DFT results

| crystal | space group | system | method | remark | result |
|---|---|---|---|---|---|
| free pair of neutral potassium and tellurium atoms | - | lowest electronic state found, head-on collision, by centre-of-mass energy | scalar-relativistic CCSD(T) | not checked against measurements | distance of closest approach (at 1000 eV) 0.604 Å; distance of closest approach (at 3000 eV) 0.4094 Å |
| amorphous Al2O3 with 7.2 OH per nm² | - | F atom (bonded to Al of the surface) of reacted MoF6 (split into F5MoO (with O from the slab, with no bond to the surface) and F (on Al)), coverage 0.90 per nm² | r²SCAN+rVV10 | one small patch, and a learned potential made the glass; the surface is metastable, as it has a lower form; includes a rearrangement of the slab; other products may be lower | bond length F-Al (to the surface) 1.67 Å; height above the adsorbate-free surface's top heavy atom -0.2 Å |
| NiSi2 | Fm-3m, #225 | fluorite-type structure | DFT (r2SCAN) | - | Bader charge of Ni (on the site beside 8 Si) -1.02 e; Bader charge of Si (on the site beside 4 Ni and 6 Si) 0.51 e |
| glassy InGaZnO4 | - | O atom (bonded to 2 In and 1 Ga; 2.60 Å from the defect) at an O vacancy holding two H (charge 0; as two H on metals; the missing O was bonded to 2 In and 1 Ga; nearest metals In at 2.0 Å, Ga at 2.0 Å, In at 2.9 Å, Ga at 3.6 Å and Ga at 3.9 Å) | LAK on r²SCAN geometries | such values missed their lab check; a learned potential made the glass; includes a lasting rearrangement of the glass | quadrupole coupling C_Q of ¹⁷O 4.55 MHz |
| CdTe | F-43m, #216 | interstitial Li atom at an intrinsic stacking fault (ISF) on (111), charge +1 | HSE06 on r²SCAN geometries | not checked against measurements | segregation energy (on the lowest site in the fault, negative if bound, from the side of the polar fault on which the guest's energy is lower) 0.146 eV; segregation energy (on the lowest site near the fault, negative if bound, from the side of the polar fault on which the guest's energy is lower) 0.003 eV |
| LaIr2Ge2 | P4/nmm, #129 | r2SCAN structure | HSE06 + Boltzmann transport with a constant mean free path | the same calculation in r2SCAN missed its lab check; so anisotropic that a polycrystal's value can lie far from the mean | apparent carrier density from the size of the mean Hall coefficient at 295 K 1.49 ×10²² cm⁻³; Hall mobility at 295 K per nm of mean free path 2.54 cm²/(V s) |
| single W atom on freestanding 1H-phase MoSe2 monolayer with both Se atoms removed from each of two neighbouring columns | - | where it lands | r²SCAN+rVV10 | - | Bader charge of W 0.58 e; Hirshfeld moment of W 0.13 μB; net spin moment 0 μB; shortest W-Mo distance 2.43 Å; shortest W-Se distance 2.49 Å |
| bare TiSi2(001) in the C54 phase | - | reaction Hf(NMe2)4 → Hf(NMe2)3* + NMe2* (Hf(NMe2)4 = tetrakis(dimethylamido)hafnium) at a full inhibitor layer of aniline (bound by aniline → C6H6N* + H*; 4.5 per nm²), less one molecule per cell,, 1.57 nm² cell | optB88-vdW//r²SCAN+rVV10 | not checked against measurements; other bonds change too; the slab has a lower form | transition-state energy (relative to the separated reactants) 0.59 eV; activation barrier (from the adsorbed state) 1.79 eV; shift of the transition-state energy by the inhibitor (inhibited less uninhibited surface, each at its best site) 3.29 eV; reaction energy (from the separated reactants to the adsorbed products) -0.24 eV |
| otherwise H-terminated Si(001)-2×1 | - | band of the umbrella of GeH3 bonded to Ge (one mode per cell) at the reacting site before the step GeH3* → GeH* + H2(g) (at the two atoms of one dimer (Ge-GeH3 and Ge-H)), 2.4 nm² cell | r²SCAN+rVV10 | not checked against measurements; this method's intensities are noisy on Si and Ge, and weak ones by twofold or more | infrared intensity (per cell, field normal to the surface) 110 km/mol |
| [Ru(C6H5N3)(H2O)5]³⁺ in aqueous solution | - | octahedral, doublet, ligand bound by 1 ring N, protonated at ring N; ligand, in any protonation state: benzotriazole | ωB97M-V/SMD//B3LYP-D4 with no outer waters | - | intrinsic atomic orbital charge on Ru 1.40 e; intrinsic atomic orbital charge on the benzotriazole ligand 0.38 e; mean intrinsic atomic orbital charge per water ligand 0.24 e; intrinsic atomic orbital charge on the most positive H 0.458 e; spin population on Ru 0.92 |
| amorphous mixed oxide of indium, gallium and zinc in the atomic proportions 1:2:1 | - | O atom (bonded to 2 Ga and 1 Zn; 2.87 Å from the defect) at interstitial H (charge -1; as a hydroxyl; nearest metals Zn at 2.5 Å, Zn at 2.5 Å, Zn at 2.5 Å, Ga at 3.2 Å and Ga at 3.2 Å) | LAK on r²SCAN geometries | such values missed their lab check; a learned potential made the glass; metals trap two of the electrons, and in HSE06 such forms are almost never as stable as charge +1; includes a lasting rearrangement of the glass | quadrupole coupling C_Q of ¹⁷O 4.60 MHz |
| substrate-free ZrO2 film with a thickness of 8 cation layers, cut parallel to the (011) plane of the polar Pca21 crystal | - | polar axis c, at +1.5% biaxial strain, bare, faces named by its polarization as cut | r²SCAN+rVV10 | this method missed its lab check; the film left that phase as it relaxed, and what it became depends on the search | change from the bulk in the spacing between cation layers 1 and 2 (counted from the polarization's positive face) -39.3 %; change from the bulk in the spacing between cation layers 2 and 3 (counted from the polarization's positive face) 42.8 %; change from the bulk in the spacing between cation layers 3 and 4 (counted from the polarization's positive face) -31.3 %; change from the bulk in the spacing between cation layers 4 and 5 (counted from the polarization's positive face) 37.8 %; change from the bulk in the spacing between cation layers 5 and 6 (counted from the polarization's positive face) -31.2 %; change from the bulk in the spacing between cation layers 6 and 7 (counted from the polarization's positive face) 42.8 % |
| clean Rh(111) surface | - | F atom (bonded to 2 Rh of the surface) of reacted ClF3 (split into Cl (on Rh) and 3 × F (on Rh)), coverage 1.01 per nm² | PBEsol ΔSCF on r²SCAN+rVV10 geometries | not checked against measurements; other products may be lower | core-level F 1s binding-energy shift (relative to F bonded to Cl in gaseous ClF3, the mean over its unlike such atoms, after adding the adsorbate-free surface's work function) -5.27 eV |
| AsHBr⁺ formation from gaseous AsHBr2⁺ by neutral loss of Br | - | - | ωB97M-V//ωB97X-D3(BJ) | not checked against measurements | dissociation energy at 0 K 1.57 eV |
| I2 stacking fault on (0001) in a random wurtzite Al0.917B0.083N alloy | - | without segregation | HSE06 on r²SCAN geometries | the same calculation in r2SCAN missed its lab check | fault energy 220 mJ/m² |
| 4H-SiC | - | As_Si–C_i complex, 4H polytype, charge 0, spin 1/2, on the hexagonal site of Si, about Cs symmetry, nucleus: Si with 5 C at 1.85 to 2.16 Å, 2.16 Å from the atom with the most spin, mean of 2 alike | DD-PBE0 on HSE06 geometries | - | net spin on the atom (in its Voronoi cell) 0.036 electrons |
| amorphous SiO2 with 4.1 OH/nm² | - | band of the bend of OH bonded to Si (mixed with the Si-O stretch of OH bonded to Si; motion of the slab's own bonds; the higher in wavenumber of 2 such; one mode per cell) at the reacting site before the step O-H* + SiH2I2 → O-SiH2I* + HI, 1.5 nm² cell | DFT (PBEsol) | not checked against measurements; one small patch, and a learned potential made the glass; less sure, as it couples to atoms that were held; rough, from few k-points | infrared intensity (per cell, summed over both in-plane directions) 280 km/mol |
| Si(NH2)3-N(SiH3)2 + NH3 reaction in water (Si–N bond breaking, silicon nitride cluster model) | - | 3 further explicit waters, etchant at 1 mol/L, an alternative to the lowest path found, associative path | ωB97M-V/SMD//B3LYP-D4 | this method missed its lab check; ωB97M-V's Si-N barriers are far below those from measured etch rates | Gibbs energy barrier at 25 °C (largest rise from the reactants or any minimum reached first) 124.4 kJ/mol |
| gas-phase dissociative ionization e⁻ + Cu(acac)(PF3) → Cu(acac)⁺ + PF3 + 2 e⁻ | - | acac: acetylacetonato | r²SCAN-D4//ωB97X-D3(BJ) | not checked against measurements; the double hybrid and the other functionals disagree | thermochemical threshold energy at 0 K 9.08 eV |
| Si-Si bond breaking by HO2⁻ in water via the O-O-preserving pathway for silicon modeled as a SiH2(SiH3)-SiH3 cluster | - | 3 further explicit waters, etchant at 1 mol/L, associative path | LC-ωPBE-D3(BJ)/SMD//B3LYP-D4 | this method missed its lab check; in ωB97M-V/SMD it lies below a neighboring minimum, so is no barrier from that side | Gibbs energy of the third transition state relative to the separated reactants (H transfer, 25 °C) 69.4 kJ/mol |
| A-type La2O3 | - | V_O–H_i complex, charge -2, spin 3/2, on the O site with 4 La at a mean 2.39 Å, about C3v symmetry, nucleus: O with 4 La at 2.31 to 2.46 Å, 2.41 Å from the atom with the most spin, mean of 3 alike | DD-PBE0 on HSE06 geometries | the ground state is unsure | isotropic ¹⁷O hyperfine coupling a -1.08 MHz; axial ¹⁷O hyperfine coupling b (A∥ = a + 2b) 1.20 MHz; net spin on the atom (in its Voronoi cell) 0.141 electrons |
| SiH3(NEt2) adsorbed on β-Si3N4(0001) with 6.0 NH2 and 6.0 NH per nm² | - | coverage 0.67 per nm², intact | rev-vdW-DF2//r²SCAN+rVV10 | not checked against measurements | adsorption energy (negative if bound) -0.46 eV |
| Cl atom adsorbed on Mo(110) at an O precoverage of 5.3 nm⁻² | - | 1.12 nm² cell | r²SCAN+rVV10//rev-vdW-DF2 | the same calculation in rev-vdW-DF2 missed its lab check on clean surfaces | adsorption energy (negative if bound) -4.31 eV; change in adsorption energy from the clean surface (positive if weaker) 0.26 eV |
| gas-phase DEA reaction MoOBr + e⁻ → MoBr⁻ + O | - | - | PBE0-D3(BJ)//ωB97X-D3(BJ) | not checked against measurements | thermochemical threshold energy at 0 K 4.64 eV |
| zinc blende BP | - | point defect Ti_i | DD-RSH-CAM | - | distance from the Ti atom to its nearest neighbour, B (charge +2) 2.06 Å; distance from the Ti atom to its nearest neighbour, B (charge 0) 2.00 Å; distance from the Ti atom to its nearest neighbour, B (charge -1) 2.01 Å |
| bare Ru(0001) | - | RuO4 adsorbed on a full inhibitor layer of pivalic acid (bound by tBuCOOH → C5H9O2* + ½ H2; 3.8 per nm²), less one molecule per cell,, 1.57 nm² cell | r²SCAN+rVV10 | the inhibitors move aside, over an unknown barrier | shortest distance from the molecule's Ru to the surface's Ru 2.62 Å; shortest distance from the molecule's O to the surface's Ru 1.89 Å; height of the precursor's Ru above the undisturbed layer's top heavy atom -2.6 Å; net Bader charge of the adsorbed molecule -1.63 e |
| layer of adsorbed NH2 on Ni/Si-terminated NiSi(010) (lattice parameters b < a < c) | - | 1.16 nm² cell | optB88-vdW//rev-vdW-DF2 | not checked against measurements; the surface itself rearranges | mean formation energy per adsorbate (12.1 per nm², against NH3(g) and H2(g)) -0.45 eV |
| monoanion [Si(C4H4O5)(OH)3]⁻ in water solution | - | trigonal bipyramidal, singlet, ligand bound by 1 alcohol O and 1 carboxyl O, protonated at carboxyl O; ligand, in any protonation state: L-malate | ωB97M-V/SMD//B3LYP-D4 with no outer waters | - | intrinsic atomic orbital charge on Si 1.87 e; intrinsic atomic orbital charge on the L-malate ligand -1.24 e; mean intrinsic atomic orbital charge per hydroxide ligand -0.54 e; intrinsic atomic orbital charge on the most positive H 0.429 e |
| self-trapped holes (a peroxide at charge +2) in amorphous In-Ga-Zn oxide (In:Ga:Zn = 2:1:1) | - | on atoms within a few Å of an O site at the top of the valence band, originally bonded to Ga at 1.84 Å, Zn at 1.87 Å, Zn at 1.89 Å, Fermi level at the conduction band minimum, against the perfect film | DD-PBE0 | a learned potential made the glass; not checked against measurements, and a related check on crystals missed; one site in one model | formation energy (charge +2) 3.30 eV |
| amorphous Ga2O3 | - | Ga atom (neighbours O at 1.78, 1.86, 1.87 and 1.89 Å; nearest metal Ga at 3.14 Å; 6.7 Å from the defect) at an O vacancy holding one H (charge 0; as H on metal; the missing O was bonded to 3 Ga; nearest metals Ga at 1.7 Å, Ga at 1.8 Å, Ga at 2.4 Å, Ga at 3.0 Å and Ga at 3.2 Å) | LAK on r²SCAN geometries | not checked against measurements; a learned potential made the glass; the isotropic part lacks core polarization; this form is never the stable one in HSE06 | isotropic ⁶⁹Ga hyperfine coupling 28.0 MHz; principal ⁶⁹Ga hyperfine value (smallest in size) 24.3 MHz; principal ⁶⁹Ga hyperfine value (middle in size) 24.9 MHz; principal ⁶⁹Ga hyperfine value (largest in size) 34.7 MHz |
| gas-phase ion-pair formation e⁻ + Si(NH2)(NMe2)2 → Si(NMe2)2⁺ + NH2⁻ + e⁻ | - | - | ωB97M-V//ωB97X-D3(BJ) | not checked against measurements | thermochemical threshold energy at 0 K 9.28 eV |
| Zn on Ge's site in free-standing monolayer GeSe (puckered) | - | - | r²SCAN+rVV10 | the carrier is lower when delocalised; an unsure charge correction; such values missed their lab check | transition level above valence band (+2/0) -0.79 eV; transition level below conduction band (+2/0) 2.40 eV; transition level relative to the vacuum level (+2/0) -5.78 eV |